compound; symmetry; system; method; result
ordered Al0.125In0.875P0.25Sb0.75; Pm, no. 6; -; r²SCAN; "mean distance from Al to its 4 nearest neighbours 2.609 Å; mean distance from In to its 4 nearest neighbours 2.775 Å"
ScYSe2; R3m, no. 160; -; BEEF-vdW; "density of states within about 0.2 eV of the Fermi level 0.345 states/eV per atom; mean Fermi velocity 2.732 10⁵ m/s"
sodium titanium disulfide; -; (11-20)-cut slab, roughly 10 Å in thickness, outermost Na sites occupied by Li; LDA; "density of states within about 0.2 eV of the Fermi level 0.583 states/eV per atom; largest spin moment on one atom 0.004 μB"
Sn2In3Ca3; Cmcm, no. 63; (110)-oriented surface, t_film = 8.7 Å; HISS; computed band gap 0.00 eV
hexagonal tricobalt nitride; -; point defect H_N, 1-in-6 replacement; r²SCAN; "density of states within about 0.4 eV of the Fermi level 0.989 states/eV per atom; spin polarisation near the Fermi level -67.90 %; net spin moment of the cell 25.7 μB; largest spin moment on one atom 1.802 μB"
2H-tungsten(IV) telluride; P63/mmc, no. 194; two-dimensional structure, 1L; HSE06; computed smallest direct gap 1.463 eV
Ta2TiTe4; C2/m, no. 12; (110)-oriented surface, t_film = 10.4 Å; GGA-PBEsol; "mean distance to the nearest neighbour 2.707 Å; distance between the film's outermost nuclei 9.569 Å; shortest distance between two atoms 2.626 Å"
Mn3V2Ta; P4/mmm, no. 123; -; HSE06; computed band gap 0.00 eV
Mo3Ni2O8; P63mc, no. 186; point defect Sb_Mo, 1-in-6 replacement; PBEsol+U; "net spin moment of the cell 9 μB; largest spin moment on one atom 1.815 μB"
CsAgSnCl6; P312; (11-20) surface, 13.6 Å film; LDA; ionization potential 6.60 eV
Sn5SiGe8; Cm, no. 8; -; MACE-MPA-0 (machine-learned potential); "shear modulus (Hill average) 21.46 GPa; Young's modulus (Hill average) 56.71 GPa; highest zone-centre vibration of the computed cell 297.9 cm⁻¹; energy of mixing from Sn3Ge4 and Si3Ge4 in the C2/m structure 11.88 meV/atom; Poisson's ratio (Hill average) 0.321; Vickers hardness (empirical estimate) 3.240 GPa"
Ga6AlAs7; Imm2; Ge substituting for As (site 2 of 4), 1 in 14; HSE06; "computed widest gap near the Fermi level 0.907 eV; computed gap between filled and empty levels 0.000 eV"